Calculated properties

CdSi<sub>7</sub>P<sub>2</sub> (space group I-4m2, no. 119) / r²SCAN+rVV10 / magnetization M: 0.00 Bohr magnetons per atom
ZnAl3SiN5 (space group Cm) / r²SCAN / magnetization M: 0.00 Bohr magnetons per atom
calciotantite (CaTa<sub>4</sub>O<sub>11</sub>) / r²SCAN / magnetization M: 0.00 Bohr magnetons per atom
YTaIr2Sb2 (space group I-42d) / r²SCAN / magnetization M: 0.00 Bohr magnetons per atom
Nb<sub>4</sub>WBe<sub>2</sub>Si (space group I4/mcm, no. 140) / r²SCAN / magnetization M: 0.00 Bohr magnetons per atom
LuCuO2 (space group Pnma) / r²SCAN / magnetization M: 0.00 Bohr magnetons per atom
Bi2O2ICl (space group Pmma) / r²SCAN+rVV10 / magnetization M: 0.00 Bohr magnetons per atom
Zr<sub>4</sub>Al<sub>2</sub>C<sub>5</sub> (space group P-3m1, no. 164) / r²SCAN / magnetization M: 0.00 Bohr magnetons per atom
Ru<sub>4</sub>ZnSi<sub>3</sub> (space group P-4m2, no. 115) / r²SCAN / magnetization M: 0.00 Bohr magnetons per atom
Al<sub>2</sub>CrN<sub>3</sub> (space group Cmc2<sub>1</sub>, no. 36) / PBEsol (remark: the magnetic order is undecided) / magnetization M: 0.50 Bohr magnetons per atom
half-Heusler HfCoSb / r²SCAN / magnetization M: 0.00 Bohr magnetons per atom
RuAs (space group P6<sub>3</sub>/mmc, no. 194) / r²SCAN / magnetization M: 0.00 Bohr magnetons per atom
ordered Ga<sub>0.5</sub>Al<sub>0.5</sub>Te (space group R3m, no. 160) / HSE06+D3 / magnetization M: 0.00 Bohr magnetons per atom
CsBe2I5 (space group P31m) / r²SCAN / magnetization M: 0.00 Bohr magnetons per atom
MgCu<sub>4</sub>P<sub>2</sub> (space group P4<sub>2</sub>/mnm, no. 136) / r²SCAN / magnetization M: 0.00 Bohr magnetons per atom
BaC2O5 (space group Pc) / HSE06 / magnetization M: 0.00 Bohr magnetons per atom